Co2Ca2GeN (Immm) was studied in r2SCAN, where its dNN(Co–N) equals 1.75 Å, its dNN(Co–Ge) equals 2.33 Å and its dNN(Ca–N) equals 2.54 Å.
AgPd4Sr2Ge3 (P-4m2) was studied in r2SCAN, where its dNN(Pd–Ge) equals 2.46 Å, its dNN(Pd–Ag) equals 2.66 Å and its dNN(Sr–Pd) equals 3.31 Å.
Rh6ZrMg5 (Cmmm) was studied in r2SCAN, where its dNN(Mg–Rh) equals 2.67 Å and its dNN(Zr–Rh) equals 2.69 Å.
Within r²SCAN+U+rVV10, V3LiCl8 (R-3m) is found to have a dNN(V–Cl) of 2.44 Å and a dNN(Li–Cl) of 2.52 Å.
Within r²SCAN+rVV10, ZrK2Te3 (P21/c) is found to have a dNN(Zr–Te) of 2.84 Å and a dNN(K–Te) of 3.36 Å.
Within r2SCAN, AlTi2B2 (P4/mbm) is found to have a shortest B–B bond length of 1.74 Å, a dNN(Al–B) of 2.34 Å and a dNN(Ti–B) of 2.38 Å.
Y2MgCBi (P4/mmm) was studied in r2SCAN, where its dNN(Mg–C) equals 2.20 Å, its dNN(Y–C) equals 2.49 Å and its dNN(Y–Bi) equals 3.33 Å.
RuYbRa2O6 (Fm-3m) was studied in r2SCAN, where its dNN(Ru–O) equals 1.97 Å, its dNN(Yb–O) equals 2.22 Å and its dNN(Ra–O) equals 2.97 Å.
Within r²SCAN+rVV10, Tl2ScCl5 (Cmcm) is found to have a dNN(Sc–Cl) of 2.42 Å and a dNN(Tl–Cl) of 2.99 Å.
Sr6Te5 (C2/m) was studied in r²SCAN+rVV10, where its dNN(Sr–Te) equals 3.30 Å.
Within r²SCAN+rVV10, Bi4Ag3SrBa2 (P-4m2) is found to have a dNN(Ag–Bi) of 2.81 Å, a dNN(Sr–Bi) of 3.19 Å and a dNN(Ba–Ag) of 3.77 Å.
Within r2SCAN, Ba2Mg5In5 (Pmmm) is found to have a dNN(Mg–In) of 2.99 Å, a shortest In–In bond length of 3.11 Å and a dNN(Ba–In) of 3.64 Å.